Calculated properties

At the PBEsol level, GaIn₃NAs₃ [No. 160] (pressure: 4 GPa) shows an atomic volume of 22.5 Å3/atom. At the r2SCAN level, NiMoO3 [R-3] shows an atomic volume of 10.2 Å3/atom. According to PBEsol, SnGaNi₁₂Fe₂ [No. 139] has a density of states N(E) averaged over approximately E_F ± 0.4 eV of 0.793 states/eV per atom, an electron spin polarization in an energy window around E_F of -34.68 % and a maximum local spin moment of 2.857 μ_B. According to r2SCAN, HfCdAg₂SSe₃ [No. 38] has a crystal density of 5.936 g/cm^3, a mean nearest-neighbor separation of 2.500 angstrom, a length of lattice vector a of 8.448 angstrom, a lattice constant b of 8.293 angstrom, a unit-cell edge length c of 12.39 angstrom and a mean distance d_avg of the 4 nearest atoms from the Hf site of 2.511 angstrom. At the PET-OMAD-S+D3(BJ) (machine-learned potential) level, Bi2S2Se [R-3m] shows a bulk modulus B of 46 GPa. According to SevenNet-l3i5 (machine-learned potential), Al₂ScYN₄ [No. 160] has a Hill shear modulus of 90.19 GPa, a Young's modulus (Voigt–Reuss–Hill average) of 234.2 GPa, a second-order elastic constant C11 of 308.1 GPa, a second-order elastic constant C12 of 141.4 GPa, a second-order elastic constant C13 of 100.9 GPa and a second-order elastic constant C33 of 447.4 GPa. According to HSE06, Hg₂MgSTe₂ [No. 156] has a computed minimum direct energy gap of 0.672 eV. According to r2SCAN, AlFeMn₂Ta₂ [No. 63] has a magnetic moment of 0.59 μ_B/atom. According to MGGAC, FeGeAl [No. 107] has a density of states N(E) averaged over approximately E_F ± 0.2 eV of 0.183 states/eV per atom, an avg. Fermi velocity v_F of 5.599 10⁵ m/s, an electron spin polarization in an energy window around E_F of 99.99 % and a maximum local spin moment of 1.346 μ_B. According to PET-MAD-S 1.6 (machine-learned potential), NbCu2CoAl2 [Pmma] (+1% uniaxial strain along [010]) has an atomic volume of 13.1 Å3/atom. At the PET-OMAD-S (machine-learned potential) level, ZnCuAgSiSe₄ [No. 82] shows a lowest ω_opt(Γ) (< 0 if imaginary) of 48.97 cm-1. According to rVV10, C6H9N3S2 [P21] (-1.5% biaxial strain in the (001) plane) has an atomic volume of 11.2 Å3/atom. At the PET-MAD-S 1.6 (machine-learned potential) level, TaW₃B₄ [No. 38] ((100) biaxial strain, ε = +2%) shows an atomic volume of 10.8 Å3/atom. According to LDA, Fe5GaSn2 [I4/mmm] (remark: doubtful: it relaxed to a cell whose proportions differ from the given one's by over 8%) has a bulk modulus B of 213 GPa. According to PBEsol, D019 WCo3 [P63/mmc] (+1.6% biaxial strain in the (10-10) plane) has a unit-cell edge length c of 4.109 angstrom, a crystal density of 13.15 g/cm^3, a mean nearest-neighbor separation of 2.461 angstrom, a shortest bond length from Co to its first coordination sphere of 2.445 angstrom, a maximum first-shell bond length around cobalt of 2.643 angstrom and a lattice strain Δd/d_0 of the (10-10) planes of -1.087 %. In experiments on unstrained WCo3 (Ni3Sn type (D0_19), P63/mmc), a = 5.13, c = 4.13 Å (X-ray diffraction). According to r2SCAN, ScRbSSe [No. 160] has an atomic volume of 26.0 Å3/atom.